Calculations on adsorbed CH3O on Mo(110) with preadsorbed O at 8.0 atoms/nm² (A = 1.12 nm²) with rev-vdW-DF2 yield a d(O_ads–Mo_surf), shortest of 2.11 angstrom, a length of the C–H bond in the adsorbed state of 1.10 angstrom and a length of the C–O bond in the adsorbed state of 1.45 angstrom.